{"compound": "cuprite cuprous oxide(111) surface", "system": "slab thickness = 7.3 Å", "method": "PBE+U", "γ_surf [J/m^2]": 0.84}
{"compound": "AlGa2In2Sb5(11-20) surface", "space_group": "R3m", "system": "slab thickness = 4.5 Å", "method": "PBE", "γ_surf [J/m^2]": 0.32}
{"compound": "SnAg2BaSe4(010) surface", "space_group": "I222", "system": "slab thickness = 11.6 Å", "method": "PBE", "γ_surf [J/m^2]": 0.15}
{"compound": "Al2CuCo(010) surface", "space_group": "Cmmm", "system": "slab thickness = 14.0 Å", "method": "PBE", "remark": "doubtful: it includes the strain energy of another functional's geometry", "γ_surf [J/m^2]": 1.85}
{"compound": "PbMg(001) surface", "space_group": "C2/m", "system": "slab thickness = 5.4 Å", "method": "PET-OMat-S (machine-learned potential)", "γ_surf [J/m^2]": 0.34}
{"compound": "NiCo(11-20) surface", "space_group": "P-6m2", "system": "slab thickness = 8.6 Å", "method": "PBEsol", "γ_surf [J/m^2]": 2.93}
{"compound": "B1 aluminum arsenide(110) surface", "system": "slab thickness = 13.0 Å", "method": "PBEsol", "γ_surf [J/m^2]": 0.83}
{"compound": "NiPdGeSi(010) surface", "space_group": "Pmn21", "system": "slab thickness = 11.5 Å", "method": "SevenNet-l3i5 (machine-learned potential)", "γ_surf [J/m^2]": 0.99}
{"compound": "Ni5CuAl6", "space_group": "Cmmm", "system": "(010) surface, 6.1 Å film", "method": "PBEsol", "γ_surf [J/m^2]": 1.78}
{"compound": "θ-alumina(100) surface", "system": "slab thickness = 11.5 Å", "method": "PET-MAD-S 1.6+D3(BJ) (machine-learned potential)", "γ_surf [J/m^2]": 1.00, "experiment": "Al2O3 (phase not stated): mean surface energy 0.905 J/m² (polycrystal)"}
{"compound": "Ni2B (dinickel boride)", "space_group": "I4/mcm", "system": "(101)-oriented surface, slab thickness = 8.0 Å", "method": "PBE", "remark": "doubtful: it includes the strain energy of another functional's geometry", "γ_surf [J/m^2]": 2.20}
{"compound": "hexagonal silver oxide(11-20) surface", "system": "slab thickness = 6.2 Å", "method": "PBEsol", "γ_surf [J/m^2]": 1.06}
{"compound": "Co3Ru2Si5(110) surface", "space_group": "P4/mmm", "system": "slab thickness = 4.1 Å", "method": "SevenNet-0 (machine-learned potential)", "γ_surf [J/m^2]": 0.97}
{"compound": "MgScGaO4", "space_group": "R3m", "system": "(11-20) surface, 8.2 Å film", "method": "PBEsol", "remark": "doubtful: the cells may differ in a second way, such as a distortion that only some of them made, so their differences needn't come from the stated change", "γ_surf [J/m^2]": 1.22}
{"compound": "LaAlO3 (lanthanum aluminate)", "space_group": "I4/mcm", "system": "(100)-oriented surface, slab thickness = 10.8 Å", "method": "MACE-MPA-0 (machine-learned potential)", "γ_surf [J/m^2]": 1.13}
{"compound": "NbWSi4(001) surface", "space_group": "I41/amd", "system": "slab thickness = 16.0 Å", "method": "PBE", "remark": "doubtful: it includes the strain energy of another functional's geometry", "γ_surf [J/m^2]": 2.22}
{"compound": "FeB-type titanium monosilicide(100) surface", "space_group": "Pnma", "system": "slab thickness = 12.9 Å", "method": "WC", "remark": "doubtful: it includes the strain energy of another functional's geometry", "γ_surf [J/m^2]": 2.68}
{"compound": "A-type Y2O3", "space_group": "P-3m1", "system": "(11-20) surface, 7.3 Å film", "method": "PBE", "remark": "doubtful: it includes the strain energy of another functional's geometry", "γ_surf [J/m^2]": 1.34, "experiment": "Y2O3 (cubic, Ia-3): mean surface energy 1.66 J/m² (surface enthalpy)"}
{"compound": "Si3CGe2(11-20) surface", "space_group": "P3m1", "system": "slab thickness = 5.4 Å", "method": "PET-OMat-S (machine-learned potential)", "γ_surf [J/m^2]": 0.69}
{"compound": "ThGe2 (thorium digermanide)", "space_group": "Cmcm", "system": "(001)-oriented surface, slab thickness = 6.0 Å", "method": "PET-MAD-S 1.6 (machine-learned potential)", "γ_surf [J/m^2]": 1.14}
{"compound": "chalcopyrite copper gallium sulfide(110) surface", "system": "slab thickness = 3.8 Å", "method": "PET-OMat-S (machine-learned potential)", "γ_surf [J/m^2]": 0.33}
{"compound": "Au (gold)", "space_group": "Fm-3m", "system": "(110)-oriented surface, slab thickness = 22.9 Å", "method": "EAM (force field)", "γ_surf [J/m^2]": 0.67, "experiment": "Au (Fm-3m): mean surface energy 1.4 J/m² (solid-vapor)"}
{"compound": "CuPt-ordered GaAlAs2(11-20) surface", "space_group": "R3m", "system": "slab thickness = 10.0 Å", "method": "PBEsol", "γ_surf [J/m^2]": 0.76}
{"compound": "Nb4CN(010) surface", "space_group": "P21/m", "system": "slab thickness = 7.8 Å", "method": "PET-OMAD-S (machine-learned potential)", "γ_surf [J/m^2]": 2.85}